Calculated properties

| formula | symmetry | method | remark | theoretical density [g/cm³] | observed |
|---|---|---|---|---|---|
| monoclinic BiAsSe3 | P2_1/m, monoclinic | r2SCAN+rVV10 | - | 6.48 | - |
| tetragonal CoNi15Al4 | P4/mmm, tetragonal | r2SCAN meta-GGA | - | 7.98 | - |
| monoclinic LuBiO4 | P2_1/c, monoclinic | r2SCAN meta-GGA | elastically unstable | 9.48 | - |
| hexagonal Mn3InSb5 | P6/mmm, hexagonal | r2SCAN meta-GGA | elastically unstable | 6.70 | - |
| monoclinic lanthanum vanadite | - | r2SCAN+U | - | 6.50 | - |
| tetragonal niobium oxytrichloride (NbOCl3) | P4_2/mnm, tetragonal | r2SCAN+rVV10 | - | 3.17 | density = 3.05 g/cm³ |
| orthorhombic copper antimony disulfide (CuSbS2) | Pnma, orthorhombic | r2SCAN+rVV10 | elastically unstable | 4.66 | density = 4.95 g/cm³ (chalcostibite, natural mineral) |
| orthorhombic Ba4As | Fdd2, orthorhombic | r2SCAN+rVV10 | - | 3.75 | - |
| CeRhIn | P-62m | r2SCAN meta-GGA | - | 8.88 | - |
| Ba2Pd4ZnSn3 | P-4m2 | r2SCAN meta-GGA | - | 7.83 | - |
| tetragonal La5Zn2Si | I4/mcm, tetragonal | r2SCAN meta-GGA | - | 6.21 | - |
| tetragonal Sr2Au3GaGe4 | P-4m2, tetragonal | r2SCAN meta-GGA | - | 8.73 | - |
| Mg3Ga4 | Immm | r2SCAN meta-GGA | elastically unstable | 4.53 | - |
| orthorhombic LaZnInTe3 | Cmcm, orthorhombic | r2SCAN+rVV10 | - | 5.86 | - |
| tetragonal AgGe4Te5 | I4/mmm, tetragonal | r2SCAN+rVV10 | - | 6.73 | - |
| tetragonal Fe5Pt | P4/mmm, tetragonal | r2SCAN meta-GGA | - | 10.5 | - |
| HfWO4 | Cmmm | r2SCAN+U | - | 9.68 | - |
| tetragonal BaZnIn6 | P4/mmm, tetragonal | r2SCAN meta-GGA | - | 6.69 | - |
| orthorhombic Ba2LaInS5 | Cmc2_1, orthorhombic | r2SCAN+rVV10 | - | 4.61 | - |
| tetragonal U5Re3C8 | P4/mbm, tetragonal | r2SCAN meta-GGA | - | 14.3 | - |
| tetragonal PdAu5Zn4 | P4/mmm, tetragonal | r2SCAN meta-GGA | elastically unstable | 14.3 | - |
| cubic UCo2 | Fd-3m, cubic | r2SCAN meta-GGA | - | 14.5 | density = 13.83 g/cm³ (C15) |
| BaRhF6 | R-3m | r2SCAN meta-GGA | - | 5.06 | - |
| monoclinic Ba3Sn4P6 | P2_1/m, monoclinic | r2SCAN+rVV10 | - | 4.76 | - |